Computed values

* Mo_2 cluster on a 1T-HfS2 monolayer, before reaction with the surface: rev-vdW-DF2 (remark: the same calculation in r2SCAN+rVV10 missed its lab check; rests on an intact structure that is metastable against reacting with the surface) energy of the heaped or upright form less the flat-lying form 0.72 eV
* C (Fd-3m), Ru on C's site, charge 0, atom: C with 3 C at 1.51 Å and 1 Ru at 1.81 Å, 1.8 Å from the defect: r2SCAN ΔSCF (remark: such values missed their lab check) C 1s core-level shift relative to the perfect crystal -1.25 eV, initial-state C 1s binding-energy shift with respect to the pristine crystal -0.96 eV, final-state contribution to the C 1s core-level shift relative to the perfect crystal -0.29 eV
* CCO* → CO* + C* on Rh(211): RPBE//rev-vdW-DF2 (remark: not checked against measurements) reaction energy E_rxn, non-interacting separate adsorbates -1.00 eV
* vapor-phase elimination of atomic Cl from AlCl2(SH) to give AlCl(SH): ωB97M-V//ωB97X-D3(BJ) (remark: not checked against measurements) energy required to break the bond at T = 0 K 5.04 eV